Computed values

When Rh2BeAl (space group P4/mmm) is calculated with DFT-r2SCAN, the bulk modulus B is 221 GPa. When monoclinic CsCe(BO3)(CO3) (space group P2/c, monoclinic) is calculated with r2SCAN+rVV10, the net magnetization is 0.00 Bohr magnetons per atom. When hexagonal barium tin arsenide BaSn2As2 (space group P6_3/mmc, hexagonal) is calculated with G₀W₀@HSE06 with spin-orbit coupling, the signed inversion gap at the G0W0 level (negative when bands are inverted) is -0.07 eV and the energy margin of the topological classification (G0W0) is 0.07 eV. Experiment gives AgBr (Fm-3m) a bulk modulus of 40.6 GPa. When AgBr (space group F-43m) is calculated with DFT-r2SCAN, the bulk modulus B is 32 GPa. We ran r2SCAN+rVV10 on tetragonal Y2SbO5 (space group I4mm, tetragonal) and found that its net magnetization is 0.00 Bohr magnetons per atom. When cubic lithium calcium magnesium arsenide Li2CaMgAs2 (space group F-43m, cubic) is calculated with DFT-HSE06, the theoretical smallest direct band-gap energy Eg,dir is 2.14 eV and the mass per unit volume is 2.85 g/cm3. When triclinic vanadium oxide V8O19 (space group P1, triclinic) is calculated with DFT-r2SCAN, the formation energy per atom is -2.48 eV per atom. We ran DFT-r2SCAN on rhombohedral strontium calcium oxide Sr3Ca2O5 (space group R-3m, rhombohedral) and found that its mass per unit volume is 4.45 g/cm3, its energy above the convex hull of competing phases is 27 meV atom⁻¹ and its energy of cohesion is 5.42 eV per atom. When monoclinic gallium tantalum oxide Ga2TaO3 (space group P2_1/c, monoclinic) is calculated with DFT-r2SCAN, the formation energy per atom is -1.99 eV per atom. When orthorhombic strontium ruthenium oxide Sr2RuO5 (space group P2_12_12_1, orthorhombic) is calculated with DFT-r2SCAN, the net magnetization is 0.00 Bohr magnetons per atom. We ran r2SCAN+U on the (10-11) surface of ZnMn4O5 (space group P63mc) (remark: may be polar) and found that its γ_surf is 1.14 J/m2. We ran DFT-r2SCAN on orthorhombic tantalum cobalt boride Ta3CoB4 (space group Cmcm, orthorhombic) and found that its mass per unit volume is 13.00 g/cm3, its energy above the convex hull of competing phases is 16 meV atom⁻¹, its energy of cohesion is 7.41 eV per atom and its total density of states (TDOS) at EF is 0.26 per eV per atom. We ran r2SCAN+rVV10 on monoclinic In2SbSe5 (space group C2/m, monoclinic) (no spin) and found that its formation energy per atom is -0.49 eV per atom. We ran DFT-r2SCAN on tetragonal gallium aluminum arsenide Ga4AlAs5 (space group I-4, tetragonal) and found that its mass per unit volume is 4.96 g/cm3, its energy above the convex hull of competing phases is 2 meV atom⁻¹ and its energy of cohesion is 3.42 eV per atom. When monoclinic cobalt gallium niobium sulfide CoGaNbS4 (space group Pm, monoclinic) is calculated with r2SCAN+rVV10, the V/N is 18.0 Å^3/atom. When rhombohedral iron vanadium oxide Fe3VO7 (space group R3m, rhombohedral) is calculated with r2SCAN+U, the energy gain ΔE of the spin-spiral (SS) state vs. the lowest collinear state is 0.0 meV per magnetic atom, the spin-spiral twist rate q is 0 ° per nm and the angle away from parallel or antiparallel alignment for the spiral's nearest rotating spins is 0.00 °.